{"compound": "diffusion of the pair of substitutional S and a vacancy on Ni sites along the Σ9 (221)[1-10] symmetric tilt grain boundary in CsCl-type NiAl", "method": "r²SCAN", "remark": "not checked against measurements", "segregation energy from the same defect in bulk NiAl (negative if bound) [eV]": -1.46}